Ca4BiTe2Br (I4/mmm), As substituting for Bi, 1 in 5
functional: PBEsol+D3(BJ)
remark: doubtful: it includes the strain energy of another functional's geometry
substitution energy: -0.92 eV

Mo₂Re₂S₅Te₃ (Pm, #6), Cl at the S position (site 4 of 5), on 1 of 10 sublattice sites
functional: DFT-r2SCAN
remark: doubtful: it includes the strain energy of another functional's geometry
substitution energy: 0.66 eV

CaPdZn₂Ge (C2, #5), Al at the Zn position (5-fold site), on 1 of 10 sublattice sites
functional: BLYP
remark: doubtful: it includes the strain energy of another functional's geometry
substitution energy: -0.29 eV

SrNi₄In₂ (I4/mcm, #140), Pb at the In position, on 1 of 8 sublattice sites
functional: PET-OMat-S (machine-learned potential)
substitution energy: 0.51 eV

L12 Fe₃Pt, Sn at the Pt position, on 1 of 8 sublattice sites
functional: PET-OMat-S (machine-learned potential)
substitution energy: 0.83 eV

HfCu4Al (F-43m), Au substituting for Cu, 1 in 16
functional: DFT-PBEsol
substitution energy: -0.02 eV

Ti₂Ag (I4/mmm, #139), Pd at the Ag position, on 1 of 9 sublattice sites
functional: DFT-r2SCAN
substitution energy: -1.11 eV

CaPdPtGe₂ (Cmme, #67), In at the Ge position (5-fold site), on 1 of 12 sublattice sites
functional: r²SCAN+SOC
remark: doubtful: it includes the strain energy of another functional's geometry
substitution energy: 0.28 eV

Si2GeSn (P-3m1), As substituting for Ge, 1 in 8
functional: DFT-PBEsol
substitution energy: 0.45 eV

Ti3Pd5 (P4/mmm), Sr substituting for Ti (next to 10 Pd and 4 Ti), 1 in 12
functional: DFT-PBEsol
substitution energy: 2.38 eV

ordered GaP₀.₇₅Sb₀.₂₅ (Amm2, #38), As at the Sb position, on 1 of 4 sublattice sites
functional: rSCAN
remark: doubtful: it includes the strain energy of another functional's geometry
substitution energy: -0.99 eV

In₂Al₃As₂Sb₃ (Cm, #8), Sn at the As position (next to 1 Al and 3 In), on 1 of 6 sublattice sites
functional: DFT-r2SCAN
remark: doubtful
substitution energy: 1.72 eV

Fe₃Ni₁₃ (P-6m2, #187), Pd at the Ni position (next to 12 Ni), on 1 of 39 sublattice sites
functional: DFT-PBEsol
substitution energy: 0.19 eV

YAu₂Ga₂ (Cmme, #67), Cd at the Ga position (4-fold site), on 1 of 12 sublattice sites
functional: SevenNet-l3i5 (machine-learned potential)
remark: doubtful: it relaxed to a cell whose proportions differ from the given one's by over 8%
substitution energy: 0.44 eV

Pd₁₂CuSn₃ (P4/mmm, #123), Bi at the Sn position (site 1 of 2), on 1 of 6 sublattice sites
functional: DFT-r2SCAN
substitution energy: 0.99 eV

GeBiTe₃ (P-1, #2), Si at the Ge position, on 1 of 6 sublattice sites
functional: GAM
remark: doubtful: it includes the strain energy of another functional's geometry
substitution energy: 0.64 eV

Zr₂TaRh (P4/mmm, #123), W at the Ta position, on 1 of 8 sublattice sites
functional: rev-vdW-DF2
remark: doubtful: it includes the strain energy of another functional's geometry
substitution energy: 0.07 eV

BaAuGe (P2₁3, #198), Sb at the Ge position, on 1 of 8 sublattice sites
functional: r²SCAN+SOC
remark: doubtful: it includes the strain energy of another functional's geometry
substitution energy: -0.42 eV

kesterite-type Cu₂ZnSnS₄, C at the S position, on 1 of 16 sublattice sites
functional: DFT-HSE06
remark: doubtful: it includes the strain energy of another functional's geometry
substitution energy: 5.12 eV

LiMnPO₄ (Cmcm, #63), Al at the Mn position, on 1 of 4 sublattice sites
functional: DFT-r2SCAN
remark: not the ground state; doubtful: it includes the strain energy of another functional's geometry
substitution energy: 0.67 eV

MoO2Cl2, F substituting for O (site 2 of 2) in a sheet, 1 in 8
functional: N12
remark: doubtful: it includes the strain energy of another functional's geometry
substitution energy: -0.78 eV

In2PBi (I-42d), Sn substituting for Bi, 1 in 8
functional: MACE-MPA-0 (machine-learned potential)
substitution energy: 0.11 eV

Hf₂SnSSe₅ (P3m1, #156), Zr at the Sn position, on 1 of 4 sublattice sites
functional: DFT (LDA)
remark: doubtful: it includes the strain energy of another functional's geometry
substitution energy: -2.39 eV

CaPt₄Ga₆ (P-6m2, #187), Ag at the Pt position (10-fold site), on 1 of 12 sublattice sites
functional: r²SCAN+rVV10
remark: doubtful: it includes the strain energy of another functional's geometry
substitution energy: 1.62 eV

NiAl₂O₄ (Fd-3m, #227), Sn at the Al position, on 1 of 16 sublattice sites
functional: DFT-r2SCAN
remark: doubtful: the cells may be in different spin or electronic states, so their differences needn't come from the stated change
substitution energy: 1.44 eV

L12 Ni3Ge (Pm-3m), Co substituting for Ge, 1 in 8
functional: DFT-HSE06
remark: doubtful
substitution energy: -0.97 eV

V₂Mo₂Ge₃Si₅ (Amm2, #38), W at the vanadium position (next to 3 Ge and 7 Si), on 1 of 6 sublattice sites
functional: DFT (LDA)
remark: doubtful: it includes the strain energy of another functional's geometry
substitution energy: 0.32 eV

AuGa₂ (I4/mmm, #139), Sn at the Ga position, 1-in-16 doping, with -1% equibiaxial strain parallel to (001)
functional: rev-vdW-DF2
remark: doubtful: it includes the strain energy of another functional's geometry
substitution energy: 0.32 eV

Pt4Pd5In4 (P-1), Zn substituting for In, 1 in 8
functional: DFT-r2SCAN
substitution energy: 0.20 eV

Ga₃AlP₃As (Pmm2, #25), Pb at the Al position, on 1 of 4 sublattice sites
functional: SevenNet-l3i5 (machine-learned potential)
substitution energy: 1.78 eV

orthorhombic Cd₂SnO₄, Se at the O position (5-fold site), on 1 of 16 sublattice sites
functional: optPBE-vdW
substitution energy: 3.14 eV

Hf₃ZrTiSe₁₀, Cl at the Se position (site 2 of 10) in a sheet, on 1 of 20 sublattice sites
functional: PET-OMAD-S (machine-learned potential)
substitution energy: -0.83 eV